Simulation summary

compound  space group  case  theory  result
hafnium tantalum nitride (Hf7Ta9N24)  R-3  -  r²SCAN  V/N 12 Å^3/atom
(011)-oriented Zn3(BO3)2 surface  Pnnm  -  band alignment (HSE06, as a correction to r²SCAN+rVV10)  lowest carrier injection barrier from CdTe calculated with the HSE06 hybrid functional 1.40 eV; VBO for holes coming from CdTe (HSE06, most stable face) 1.40 eV; E_CBM − E_CBM(CdTe) for the most stable facet in HSE06 1.83 eV
MnFe3GeTe2  P63/mmc  -  r²SCAN  G 24 GPa; E 65 GPa
Zn15PdTe15  Pmm2  (121) surface  r²SCAN  E_surf 0.4 J/m2